First-principles data

At the PET-OMat-S (machine-learned potential) level, WMo2Si3C6 in P3m1 shows a bulk modulus B0 of 213 GPa. At the DD-r2SCANH level, double perovskite Sr2AlTaO6 in Fm-3m shows a theoretical lowest direct bandgap of 6.121 eV and a median photon energy hν for optical transitions of 12.27 eV.